Simulation summary

MACE-MPA-0 (machine-learned potential) run on SnPtSe2S2, sheet finished: alloy formation energy referenced to the corresponding SnPtS4 and SnPtSe4 sheets = 21.33 meV per atom